phonons alone in r2SCAN, at 300 K predicts that CaMgZn4Al4Ge4 (space group P-3m1) has an electron λ_mfp (300 K, r2SCAN) of 29.0 nm.

phonons alone in r2SCAN, at 300 K predicts that the thorium iron cobalt silicide ThFeCoSi2 (space group I-4m2) has an electron λ_mfp (300 K, r2SCAN) of 11.9 nm.

phonons alone in r2SCAN, at 300 K predicts that tr6-CaSi2 has an electron λ_mfp (300 K, r2SCAN) of 21.8 nm.

phonons alone in r2SCAN, at 300 K gives Ca3Rh intermetallic (space group C2/m) an electron λ_mfp (300 K, r2SCAN) of 12.8 nm.